Er2Ni12P7 [P-6] by DFT (r2SCAN) -> Er 5d orbital occupancy per atom 2.5, Ni 3d orbital occupancy per atom 8.8, occupied Ni 3d band center relative to the Fermi level -2.50 eV, P 3p orbital occupancy per atom 3.8, occupied P 3p band center relative to the Fermi level -5.45 eV